DFT results

Calculations on an Al atom occupying a Hg lattice site (Al_Hg) (next to 1 S and 3 Se) in HgZn₂S₂Se (space group P3m1) (16.7% Al doping) with DFT-PBE yield an a-axis lattice constant of 3.996 Å, a c of 20.19 Å, a mean distance between the dopant and its 4 nearest neighbours of 2.393 Å and a change in average atomic volume of -0.524 %.
When Si3N4 (P63/m) is measured, a = 7.608, c = 2.911 Å (β (hP14)). With DFT-r2SCAN, we obtain for β-Si₃N₄ an a-axis lattice constant of 7.606 Å and a c of 2.906 Å.
Experimentally, ZnGa2S4 (phase not stated) has a density of 3.8 g/cm³ (structure assignment uncertain). With PBE+D3(BJ), we obtain for ZnGa₂S₄ (space group R3̄m) an a-axis lattice constant of 3.671 Å, a c of 36.24 Å, a density of 3.924 g/cm3, a mean distance to the closest neighbouring atom of 2.283 Å and an average interlayer spacing of 12.08 Å.
Calculations on a Zn atom occupying an In lattice site (Zn_In) (site 1 of 2) in ScIn₂Al₃N₆ (space group P3m1) (1 of 6 replaced) with DFT-PBEsol yield an a-axis lattice constant of 3.263 Å, a c of 16.27 Å, a mean distance between the dopant and its 4 nearest neighbours of 1.979 Å and a change in average atomic volume of -1.762 %.
With DFT-PBEsol, we obtain for Au5InSn6 (space group C2/m) an a-axis lattice constant of 22.94 Å, a unit cell dimension b of 4.418 Å, a c of 5.560 Å and an angle between the a and c axes of the conventional cell of 91.02 °.
With DFT-PBE, we obtain for GeSi₂N₄ (space group Cc) an a-axis lattice constant of 6.577 Å, a unit cell dimension b of 9.393 Å and a c of 5.722 Å.
Calculations on Co4Ni3Cu5 (space group Pmm2) with DFT-PBE yield an a-axis lattice constant of 2.492 Å, a unit cell dimension b of 4.149 Å, a c of 13.16 Å, a density of 8.899 g/cm3, a mean distance to the closest neighbouring atom of 2.482 Å and a mean Ni–neighbor distance (12 nearest neighbors) of 2.516 Å.
In experiments on CoAl2O4 (Fd-3m), a = 8.1 Å (H1_1 (spinel type), diffraction). With DFT-r2SCAN, we obtain for CoAl2O4 (space group Fd-3m) an a-axis lattice constant of 8.091 Å.
Calculations on TiNbN₂ (space group P6̄m2) with DFT-PBE yield an a-axis lattice constant of 2.964 Å, a c of 5.353 Å, a density of 6.884 g/cm3, a mean distance to the closest neighbouring atom of 2.165 Å and a min. internuclear distance of 2.158 Å.
With PBE+D3(BJ), we obtain for TiSnS₄ (space group P3̄m1) (with -1.2% equibiaxial strain applied parallel to (0001)) an a-axis lattice constant of 3.488 Å and a c of 11.44 Å.
With DFT-PBE, we obtain for CsLiSO₄ (space group P6₃) an a-axis lattice constant of 5.508 Å and a c of 9.043 Å.
With DFT-PBE, we obtain for ScZr₃Si₄ (space group Imm2) an a-axis lattice constant of 3.804 Å, a unit cell dimension b of 7.501 Å, a c of 9.964 Å, a density of 5.035 g/cm3, a mean distance to the closest neighbouring atom of 2.600 Å and a min. internuclear distance of 2.452 Å.